First-principles data

| Formula | Space group | Method | Remark | ΔE_mix vs. P3m1 Sn2Si3C5 and P3m1 Sn2Si3Ge5 [meV atom⁻¹] |
|---|---|---|---|---|
| Sn2Si3GeC4 | P3m1 | SevenNet-0 (machine-learned potential) | doubtful: the cell and its end members may not have kept one structure | 5.166 |